Calculated properties

Bi₃InTe₆ in Cmc2₁, (010) facet, 7.6 Å slab | DFT (r2SCAN) | electron affinity χ: 4.33 eV
MgPb₃S₂Se₂ in R3m, (112̄0) facet, 8.2 Å slab | DFT (r2SCAN) | electron affinity χ: 3.15 eV